According to GGA-PBEsol, hexagonal Fe₃PbSb₂ (space group P6̄m2, No. 187) has a total magnetic moment per atom of 1.08 μ_B/atom.
At the r²SCAN level, orthorhombic Pb₂ZnS₃ (space group Cmcm, No. 63) shows a formation energy of -0.63 eV per atom.
According to optB88-vdW, cubic RhPdCuAl (space group F4̄3m, No. 216) (under 12 GPa) has an average DOS within approximately ±0.2 eV of the Fermi level of 0.249 states/eV per atom and an avg. Fermi velocity v_F of 6.905 10⁵ m/s.
At the HSE level, rhombohedral CuGeAsS (space group R3m, No. 160) (remark: doubtful) shows a calculated band-gap energy of 0.33 eV.